1. Cr4Ge2O9 [R32], element: O: r²SCAN+U average binding energy of interstitial O 2.84 eV/atom, volume expansion upon O insertion 11.2 %, energy of the O-filled structure relative to competing phases 28 meV/atom